{"formula": "Zn6Se5Te", "sg": "P31m, trigonal", "case": "(10-10) surface, 12.1 Å thick layer", "xc": "OFR2", "electron affinity [eV]": 3.7}
{"formula": "Cs4AuH3", "sg": "Pmmm, orthorhombic", "case": "Hg_Au, 1 out of 4", "xc": "r2SCAN meta-GGA", "calculated widest gap near the Fermi level [eV]": 1.615, "calculated gap between filled and empty levels [eV]": 0.000}
{"formula": "BaMg2S3", "sg": "Immm, orthorhombic", "case": "(010) surface, 7.7 Å thick layer", "xc": "GAM", "ionization potential [eV]": 4.5}
{"formula": "Pb2TaRuO6", "sg": "R-3, rhombohedral", "case": "(11-20) surface, 11.3 Å thick layer", "xc": "r²SCAN+rVV10", "calculated band gap [eV]": 0.2}
{"formula": "Li2AlGaTe4", "sg": "Pc", "xc": "r2SCAN meta-GGA", "volume [Å³/atom]": 30}
{"formula": "Sc4Au3In", "sg": "R-3m, rhombohedral", "case": "(11-20) surface, 9.6 Å thick layer", "xc": "SOGGA", "remark": "doubtful: it includes the strain energy of another functional's geometry", "surface energy [J/m2]": 1.3}
{"formula": "SnGeSi4", "sg": "I-4m2, tetragonal", "case": "(100) surface, 6.0 Å layer with hydrogen surface passivation", "xc": "PET-OMat-S (machine-learned potential)", "surface energy relative to the bulk and H2 molecules [J/m²]": 0.121}
{"formula": "Nb3WSi2C6", "sg": "P3m1, trigonal", "case": "V_C⁰ (site 5 of 6), 36-atom supercell, referenced to the pure elements", "xc": "rev-vdW-DF2", "remark": "doubtful: it includes the strain energy of another functional's geometry", "formation energy [eV]": 1.1}
{"formula": "Y6AsN2S2", "sg": "C2/m, monoclinic", "case": "(110) surface, 10.6 Å thick layer", "xc": "r2SCAN meta-GGA", "work function [eV]": 2.8}
{"formula": "FeCo5Ga4", "sg": "P4/mmm", "case": "(110) surface, 4.0 Å film", "xc": "DFT (PBEsol)", "magnetic moment [μB/atom]": 0.7}
{"formula": "ScOBr (scandium oxybromide)", "case": "Zr_Sc in a sheet, 1 out of 8", "xc": "HSE06 hybrid DFT", "remark": "doubtful", "ionization potential [eV]": 4.4}
{"formula": "CrAlF6", "sg": "P-31c, trigonal", "case": "Zn_Al, 1 out of 6", "xc": "DFT (PBEsol)", "substitution energy [eV]": 5.5}
{"formula": "Al4BN2As3", "sg": "Cm", "xc": "DFT (PBEsol)", "calculated band gap [eV]": 0.0}
{"formula": "Sr2ScIr4Ge3", "sg": "P-4m2, tetragonal", "xc": "SOGGA", "density of states within about 0.4 eV of the Fermi level [states/eV per atom]": 0.458}
{"formula": "NiCu4Al2", "sg": "R3m, rhombohedral", "case": "(11-20) surface, 4.0 Å thick layer", "xc": "EV93", "density of states within about 0.2 eV of the Fermi level [states/eV per atom]": 0.726}
{"formula": "Ca4Ga2Al", "sg": "R-3m", "xc": "HSE06 hybrid DFT", "remark": "doubtful: it includes the strain energy of another functional's geometry", "formation energy [eV/atom]": -0.3}